Simulation summary

| formula | space group | case | method | result |
|---|---|---|---|---|
| ordered Mg0.5Zn0.5BeS2 | P-42m, #111 | +2% biaxial strain in the (001) plane, other dimensions held | DFT (PBEsol) | frequency of the lowest Γ-point optical mode (negative values denote imaginary frequencies) 113.0 cm^-1 |
| ordered In0.25Al0.75P0.5As0.5 | Amm2, #38 | +2.4% uniaxial strain along [100] | DFT (PBEsol) | frequency of the lowest Γ-point optical mode (negative values denote imaginary frequencies) 53.54 cm^-1; orientation-averaged phonon thermal conductivity at room temperature 22.60 W/m·K; lattice thermal conductivity (κ_xx + κ_yy + κ_zz)/3 at room temperature with one isotope per element 22.64 W/m·K |